Simulation summary

Task: estimate the SevenNet-l3i5 (machine-learned potential) result for Mg2Co3Ga [R-3m] (-2% biaxial strain in the (0001) plane).
Answer: volume 13.7 Å³/atom